ZnIn4P4S (R3m) was studied in HSE06+D3, where its total magnetic moment per atom equals 0.00 μ_B/atom.

The (011) surface of epsilon1-Cu3Ge (Pmmn) was studied in DFT-PBEsol, where its work function equals 4.58 eV. In experiments on Cu3Ge (ε1, orthorhombic, Pmmn), the work function is 4.47 eV (film, epitaxial on c-plane sapphire, average, calibrated against HOPG, KPFM).

Within DFT (r2SCAN), Pt$_{8}$Ga (I4/mmm) is found to have a ΔH$_{f}$ of -0.20 eV per atom.

ZrWSi (Pnma) was studied in DFT (r2SCAN), where its r2SCAN electron-phonon resistivity at 300 K in the lowest-resistivity direction equals 24.34 uOhm cm, its ρ$_{max}$/ρ$_{min}$ over crystal directions in r2SCAN equals 1.65, its phonon-limited resistivity at 77 K from the Ziman formula (r2SCAN) equals 3.89 uOhm cm, its r2SCAN phonon-limited TCR at 300 K equals 0.380 % per K, its τ$_{Drude}$ (300 K, r2SCAN) equals 14.8 fs and its ħω_p (r²SCAN) equals 3.27 eV.

Within DFT (r2SCAN), interstitial Co (Co$_{i}$) in CrN$_{2}$ (P6$_{3}$/mmc) is found to have a binding energy (BE) of one additional Co atom of -6.57 eV, a partial atomic volume of a single added Co atom of 15.6 Å3 and a Co-induced change in net cell magnetic moment (one atom added) of 1 μ_B.

Within DFT (r2SCAN), LuTiTaO$_{6}$ (P2$_{1}$/c) is found to have a ρ$_{calc}$ of 8.03 g cm⁻³, an energy relative to competing phases of -3 meV per atom and an E$_{coh}$ of 7.24 eV per atom.

Ba2Ge2Te5 (Pna21) (face: (1 0 0)) was studied in a search for surface states (r²SCAN+rVV10), where its calculated part of the energy gap E$_{g}$ taken up by surface states equals 0.04 eV, its calculated intrusion of filled surface bands into the bulk gap equals 0.04 eV and its calculated extent of unoccupied surface states into the band gap equals 0.00 eV.

The (110) surface of L12 Fe3Al (Pm-3m) was studied in DFT (r2SCAN), where its work function equals 4.17 eV.